At the learned potential, on a structure that it relaxed and DFT didn't level, the (10-14) rhombohedral Sc2AsS surface (space group R-3m) (slab: large) shows an O adsorption energy from a machine-learned potential (geometry optimized with that potential, not DFT) of -0.65 eV.
According to learned potential, on a structure that it relaxed and DFT didn't, the (15-3) monoclinic Na5Ta12N20 surface (space group C2/m) has an O adsorption energy from a machine-learned potential (geometry optimized with that potential, not DFT) of -1.13 eV.
According to learned potential, on a structure that it relaxed and DFT didn't, the (10-17) surface of LuScAs2 (space group R-3m) (slab: large) has an O adsorption energy from a machine-learned potential (geometry optimized with that potential, not DFT) of -0.46 eV.
According to learned potential, on a structure that it relaxed and DFT didn't, the (110) tetragonal RhPb2 surface (space group I4/mcm) has an O adsorption energy from a machine-learned potential (geometry optimized with that potential, not DFT) of 1.03 eV, a MLIP adsorption energy of OH at the MLIP-relaxed geometry, without DFT relaxation of 0.27 eV and a MLIP-predicted ΔE_O* − ΔE_OH* on a structure relaxed with the MLIP only of 0.76 eV.
According to learned potential, on a structure that it relaxed and DFT didn't, the (010) orthorhombic yttrium(III) selenide surface (space group Fddd) has an O adsorption energy from a machine-learned potential (geometry optimized with that potential, not DFT) of 0.91 eV, a S adsorption energy from a machine-learned potential (geometry optimized with that potential, not DFT) of -0.19 eV and an E_ads(O) − E_ads(S) from an MLIP (MLIP-relaxed structure, no DFT relaxation) of 1.11 eV.
At the learned potential, on a structure that it relaxed and DFT didn't level, the (001) surface of Ti4NiCd4 (space group I4/mmm) (slab: large) shows an O adsorption energy from a machine-learned potential (geometry optimized with that potential, not DFT) of 0.73 eV.
At the learned potential, on a structure that it relaxed and DFT didn't level, the (0001) surface of Ag13Ta12N11 (space group P-6m2) (slab: large) shows an O adsorption energy from a machine-learned potential (geometry optimized with that potential, not DFT) of 2.47 eV, a S adsorption energy from a machine-learned potential (geometry optimized with that potential, not DFT) of -0.27 eV and a Cl adsorption energy from a machine-learned potential (geometry optimized with that potential, not DFT) of -0.83 eV.
At the learned potential, on a structure that it relaxed and DFT didn't level, the (100) surface of WN (space group Pm-3m) (slab: large) shows an O adsorption energy from a machine-learned potential (geometry optimized with that potential, not DFT) of -0.69 eV.
According to learned potential, on a structure that it relaxed and DFT didn't, the (0001) surface of CsTi3W6Si18N36 (space group P-6m2) (slab: large) has an O adsorption energy from a machine-learned potential (geometry optimized with that potential, not DFT) of 1.72 eV.
According to learned potential, on a structure that it relaxed and DFT didn't, the (0001) hexagonal Ir2Ge3 surface (space group P63/mmc) (slab: large) has an O adsorption energy from a machine-learned potential (geometry optimized with that potential, not DFT) of 1.16 eV, a MLIP adsorption energy of CO at the MLIP-relaxed geometry, without DFT relaxation of -0.64 eV and a MLIP-predicted ΔE_O* − ΔE_CO* on a structure relaxed with the MLIP only of 1.80 eV.